{"compound": "monoclinic In2Sb2S3Te3", "space_group": "P2/m", "system": "shear strain of +1.2% between the [100] and [010] directions", "method": "HSE06+D3(BJ)", "theoretical band gap [eV]": 0.00}